* SnTlAgF$_{6}$ [P312]: optB88-vdW volume 19.5 Å³/atom
* TeSe$_{2}$ [R$\bar{3}$m], +1% isotropic strain within the (0001) plane: CHGNet 0.3.0+D3(BJ) (machine-learned potential) (remark: doubtful: it relaxed to a cell whose proportions differ from the given one's by over 8%) volume 26.0 Å³/atom